crystal & case & theory & remark & E_rel (ref. bulk P42/mnm rutile + free NH3 + free H2O, T = 0 K) [meV per cation] & ΔE_bulk of the parent crystal vs. rutile (P42/mnm) [meV per cation] \\
\hline
freestanding anatase (I41/amd) TiO2 (100) slab with 8 cation layers & 2×1 cell with per-face substitution 2 × (3 O ⟶ 2 N), 72 Å² cell area & r2SCAN+rVV10 & not checked against measurements; these methods wrongly put other TiO2 phases below rutile & 886.4 & -4.3 \\